Simulation summary

PBEsol run on In6P2AsSb3 in Pmm2, orthorhombic, neutral In monovacancy (site 1 of 6), supercell of 24 atoms finished: calculated HOMO-LUMO energy gap ΔEHL = 0.000 eV
LDA run on ZrTi2NiSi4 in Pm, neutral Ni vacancy, 32-atom cell finished: density of states N(E) averaged over approximately EF ± 0.4 eV = 0.568 states/eV per atom
r2SCAN run on Al2ScCd in I4/mmm, tetragonal finished: average volume per atom = 18.6 A^3/atom
r2SCAN run on RbErO2 in R-3m, rhombohedral finished: largest local spin magnetic moment μ_spin = 2.954 μ_B
LDA (VWN) run on TaS2H in R3m, sheet, 4 layers finished: calculated direct gap Eg,dir = 2.059 eV
HSEsol run on SrIrNiZn in R3m, rhombohedral finished: density of states N(E) averaged over approximately EF ± 0.4 eV = 0.384 states/eV per atom
rVV10 run on CrSb3S8 in R-3m, neutral S vacancy (next to 3 Sb), 24-atom cell finished: mean outward displacement of first-shell atoms from the defect site = -0.100 Å, maximum host-atom displacement = 0.224 Å
LDA run on (100)-oriented ordered Cd0.8Hg0.2O surface in C2/m, monoclinic, 19.3-Å-thick slab (remark: doubtful) finished: work function φ = 5.18 eV
r2SCAN run on InB5P3As3 in Cm, monoclinic, neutral B monovacancy (site 2 of 5), supercell of 36 atoms finished: density of states N(E) averaged over approximately EF ± 0.4 eV = 0.089 states/eV per atom
PBEsol run on Y6Al2C in Fm-3m, cubic finished: formation energy per atom = -0.35 eV per atom
HSE06 run on (0001)-oriented Pt2AuTe3 surface in P-3m1, trigonal, 10.2-Å-thick slab (remark: doubtful: it includes the strain energy of another functional's geometry) finished: E_surf = 0.17 J/m^2
rVV10 run on UPdSb2 in P4/nmm, tetragonal, neutral Pd monovacancy, 32-atom supercell, referenced to the pure elements (remark: doubtful: it includes the strain energy of another functional's geometry) finished: E_f = 0.59 eV
mTASK run on TeP2O6F2 in P-3, trigonal, atomically thin sheet, thickness of 2 layers finished: calculated energy gap = 5.22 eV
PET-OMat-S (machine-learned potential) run on TiTa2Si2 in P4/mbm, tetragonal finished: formation energy per atom = -0.67 eV per atom
PBEsol run on TiMo2TaSi4 in Pmm2, orthorhombic, neutral Si monovacancy (next to 4 Mo, 6 Si, 1 Ta and 1 Ti), supercell of 32 atoms finished: density of states N(E) averaged over approximately EF ± 0.4 eV = 0.549 states/eV per atom
PBEsol run on Co2Pt in I4/mmm, (110) surface, 9.3 Å film finished: E_surf = 2.60 J/m^2